Simulation summary

compound	symmetry	theory	electrons per atom (filled shells, Ge 4p)	band centre from the Fermi level (filled shells, Ge 4p) [eV]
V₃W₃Ge₂	R32	DFT-r2SCAN	3.1	-4.39